- tetragonal YRu2Ge2 (space group I4/mmm): DFT-r2SCAN dν/dP of the highest-wavenumber mode 2.7 cm-1/GPa, −∂ln ν/∂ln V for the topmost phonon mode 1.36, minimum mode Grüneisen parameter for frequencies at or above 50 cm-1 0.5, bulk modulus 146 GPa
- galena (lead(II) sulfide): r2SCAN+rVV10 dν/dP of the highest-wavenumber mode 13.7 cm-1/GPa, −∂ln ν/∂ln V for the topmost phonon mode 13.7, minimum mode Grüneisen parameter for frequencies at or above 50 cm-1 13.7, bulk modulus 61 GPa; vs experiment: bulk modulus = 62.8 GPa (rocksalt (B1))
- tetragonal Ni4Ir (space group I4/m): DFT-r2SCAN dν/dP of the highest-wavenumber mode 2.6 cm-1/GPa, −∂ln ν/∂ln V for the topmost phonon mode 2.44, minimum mode Grüneisen parameter for frequencies at or above 50 cm-1 1.8, bulk modulus 238 GPa
- rhombohedral cobalt orthogermanate (space group R-3m): r2SCAN+U dν/dP of the highest-wavenumber mode 5.0 cm-1/GPa, −∂ln ν/∂ln V for the topmost phonon mode 1.32, minimum mode Grüneisen parameter for frequencies at or above 50 cm-1 0.06, bulk modulus 196 GPa; vs experiment: Co2GeO4 (Fd-3m): bulk modulus = 192 GPa
- tetragonal DyCoIn5 (space group P4/mmm): DFT-r2SCAN dν/dP of the highest-wavenumber mode 5.6 cm-1/GPa, −∂ln ν/∂ln V for the topmost phonon mode 2.19, minimum mode Grüneisen parameter for frequencies at or above 50 cm-1 1.2, bulk modulus 78 GPa
- monoclinic ThB4O8 (space group C2/c): DFT-r2SCAN dν/dP of the highest-wavenumber mode 3.9 cm-1/GPa, −∂ln ν/∂ln V for the topmost phonon mode 0.55, minimum mode Grüneisen parameter for frequencies at or above 50 cm-1 0.23, bulk modulus 166 GPa
- rock-salt ScS (space group Fm-3m): DFT-r2SCAN dν/dP of the highest-wavenumber mode 5.9 cm-1/GPa, −∂ln ν/∂ln V for the topmost phonon mode 2.00, minimum mode Grüneisen parameter for frequencies at or above 50 cm-1 2.0, bulk modulus 106 GPa
- B1 yttrium phosphide: DFT-r2SCAN dν/dP of the highest-wavenumber mode 5.8 cm-1/GPa, −∂ln ν/∂ln V for the topmost phonon mode 2.21, minimum mode Grüneisen parameter for frequencies at or above 50 cm-1 2.21, bulk modulus 90 GPa
- monoclinic Ca2Pd2In (space group C2/c): DFT-r2SCAN dν/dP of the highest-wavenumber mode 5.7 cm-1/GPa, −∂ln ν/∂ln V for the topmost phonon mode 1.81, minimum mode Grüneisen parameter for frequencies at or above 50 cm-1 0.7, bulk modulus 63 GPa
- cubic Mg6NiO8 (space group Fm-3m): r2SCAN+U dν/dP of the highest-wavenumber mode 4.2 cm-1/GPa, −∂ln ν/∂ln V for the topmost phonon mode 1.11, minimum mode Grüneisen parameter for frequencies at or above 50 cm-1 0.52, bulk modulus 155 GPa
- VIr3 (space group Pm-3m): DFT-r2SCAN dν/dP of the highest-wavenumber mode 1.3 cm-1/GPa, −∂ln ν/∂ln V for the topmost phonon mode 2.43, minimum mode Grüneisen parameter for frequencies at or above 50 cm-1 2.43, bulk modulus 348 GPa
- Ti3TaC4 (space group Cmmm): DFT-r2SCAN dν/dP of the highest-wavenumber mode 3.2 cm-1/GPa, −∂ln ν/∂ln V for the topmost phonon mode 1.16, minimum mode Grüneisen parameter for frequencies at or above 50 cm-1 1.09, bulk modulus 281 GPa